Simulation summary

compound & case & functional & remark & lowest segregation energy, referenced to a substitutional site in bulk Cu (negative values favour segregation) [eV] \\
\hline
In segregated at the Σ5 (210)[001] symmetric tilt grain boundary in fcc Cu & solute coverage of one atom per 0.86 nm² & DFT (PBEsol) & the same calculation in r2SCAN missed its lab check & -0.85 \\